Simulation summary

Crystal	System	Method	Remark	Result
indium gallium oxide (amorphous, 1 In per 2 Ga)	Ga atom (bonded to 5 O; 2.66 Å from the defect) at an O vacancy holding one H (charge +1; as H on metal; the missing O was bonded to 2 Ga; nearest metals Ga at 1.8 Å, Ga at 2.0 Å, Ga at 2.7 Å, In at 3.3 Å and In at 3.6 Å)	HSE06 on r²SCAN geometries	such values missed their lab check; a learned potential made the glass	nuclear quadrupole coupling constant C_Q of ⁷¹Ga 16.9 MHz
amorphous In-Ga-Zn oxide (In:Ga:Zn = 2:3:1)	Ga atom (bonded to 5 O; 3.81 Å from the defect) at an O vacancy holding one H (charge +1; as H on metal; the missing O was bonded to 1 In and 2 Ga; nearest metals Ga at 1.8 Å, In at 2.2 Å, Ga at 2.5 Å, Ga at 3.4 Å and Ga at 3.8 Å)	LAK on r²SCAN geometries	such values missed their lab check; a learned potential made the glass	nuclear quadrupole coupling constant C_Q of ⁷¹Ga 22.9 MHz
non-crystalline Ga$_{2}$O$_{3}$	Ga atom (bonded to 5 O at 1.84 to 2.15 Å), no defects, quench #6	LAK on r²SCAN geometries	such values missed their lab check; a learned potential made the glass	nuclear quadrupole coupling constant C_Q of ⁷¹Ga -20.9 MHz
indium gallium oxide (amorphous, 2 In per 1 Ga)	Ga atom (bonded to 5 O at 1.88 to 2.15 Å), no defects, quench #7	LAK on r²SCAN geometries	such values missed their lab check; a learned potential made the glass	nuclear quadrupole coupling constant C_Q of ⁷¹Ga 22.7 MHz
indium gallium oxide (amorphous, 1 In per 5 Ga)	Ga atom (bonded to 4 O and 1 H; to 5 O without the defect; 1.74 Å from the defect) at an O vacancy with one H 2.9 Å away (charge -1; as H on metal; the missing O was bonded to 4 Ga; the metals nearest to the vacant site are Ga at 1.4 Å, Ga at 1.5 Å, Ga at 2.4 Å, Ga at 3.5 Å and Ga at 3.8 Å)	HSE06 on r²SCAN geometries	such values missed their lab check; a learned potential made the glass; metals trap two of the electrons, and in HSE06 such forms are almost never as stable as charge +1	nuclear quadrupole coupling constant C_Q of ⁷¹Ga 19.7 MHz
gallium zinc oxide (amorphous, 5 Ga per 1 Zn)	Ga atom (bonded to 4 O; 3.96 Å from the defect) at interstitial H (charge -1; as a hydroxyl; nearest metals Ga at 2.4 Å, Ga at 2.6 Å, Zn at 2.6 Å, Ga at 2.7 Å and Zn at 2.9 Å)	HSE06 on r²SCAN geometries	such values missed their lab check; a learned potential made the glass; metals trap two of the electrons; includes a lasting rearrangement of the glass	nuclear quadrupole coupling constant C_Q of ⁷¹Ga 11.0 MHz
a-InGaZnO (In:Ga:Zn = 1:4:1)	Ga atom (neighbours O at 1.86, 1.87 and 1.90 Å; H at 1.55 Å; nearest metal Zn at 2.96 Å; 1.55 Å from the defect) at an O vacancy holding one H (charge +1; as H on metal; the missing O was bonded to 1 In and 3 Ga; nearest metals Ga at 1.9 Å, Ga at 2.1 Å, Ga at 2.5 Å, In at 2.5 Å and Ga at 3.2 Å)	LAK on r²SCAN geometries	such values missed their lab check; a learned potential made the glass; the sign means little, as η is near 1	nuclear quadrupole coupling constant C_Q of ⁷¹Ga 26.2 MHz; quadrupolar asymmetry parameter η$_{Q}$ 0.91
amorphous In-Ga-Zn oxide (In:Ga:Zn = 3:2:1)	Ga atom (bonded to 4 O; 2.44 Å from the defect) at interstitial H (charge -1; as a hydroxyl; nearest metals Ga at 2.4 Å, In at 2.8 Å, In at 3.0 Å, In at 3.2 Å and Ga at 3.2 Å)	r2SCAN	such values missed their lab check; a learned potential made the glass; it may ionize in a larger cell; metals trap two of the electrons, and in HSE06 such forms are almost never as stable as charge +1; includes a lasting rearrangement of the glass	nuclear quadrupole coupling constant C_Q of ⁷¹Ga 21.8 MHz; quadrupolar asymmetry parameter η$_{Q}$ 0.59
indium gallium oxide (amorphous, 1 In per 1 Ga)	Ga atom (bonded to 4 O; 3.67 Å from the defect) at an O vacancy holding one H (charge -1; as H on metal; the missing O was bonded to 2 In and 1 Ga; nearest metals Ga at 1.9 Å, In at 2.3 Å, In at 2.5 Å, In at 3.6 Å and Ga at 3.7 Å)	LAK on r²SCAN geometries	such values missed their lab check; a learned potential made the glass; it may ionize in a larger cell; metals trap two of the electrons, and in HSE06 such forms are almost never as stable as charge +1	nuclear quadrupole coupling constant C_Q of ⁷¹Ga 17.8 MHz
a-InGaZnO (In:Ga:Zn = 1:3:6)	Ga atom (bonded to 4 O; 3.41 Å from the defect) at an O vacancy holding two H (charge 0; as two H on metals; the missing O was bonded to 3 In and 1 Zn; nearest metals Zn at 2.3 Å, In at 2.3 Å, In at 2.4 Å, In at 2.5 Å and In at 3.0 Å)	LAK on r²SCAN geometries	such values missed their lab check; a learned potential made the glass	nuclear quadrupole coupling constant C_Q of ⁷¹Ga -19.2 MHz
gallium zinc oxide (amorphous, 1 Ga per 1 Zn)	Ga atom (bonded to 4 O; 2.56 Å from the defect) at an O vacancy holding two H (charge +2; as one H on metal and a hydroxyl; the missing O was bonded to 2 Ga and 1 Zn; nearest metals Ga at 1.9 Å, Ga at 1.9 Å, Ga at 3.5 Å, Zn at 3.8 Å and Ga at 3.8 Å)	HSE06 on r²SCAN geometries	such values missed their lab check; a learned potential made the glass; includes a lasting rearrangement of the glass	nuclear quadrupole coupling constant C_Q of ⁷¹Ga -28.9 MHz
gallium zinc oxide (amorphous, 2 Ga per 1 Zn)	Ga atom (bonded to 5 O; 3.50 Å from the defect) at an O vacancy holding one H (charge -1; as H on metal; the missing O was bonded to 2 Ga and 2 Zn; nearest metals Ga at 1.6 Å, Ga at 2.1 Å, Zn at 2.4 Å, Zn at 3.3 Å and Zn at 3.4 Å)	r2SCAN	such values missed their lab check; a learned potential made the glass; metals trap two of the electrons; includes a lasting rearrangement of the glass; the sign means little, as η is near 1	nuclear quadrupole coupling constant C_Q of ⁷¹Ga -11.3 MHz; quadrupolar asymmetry parameter η$_{Q}$ 0.96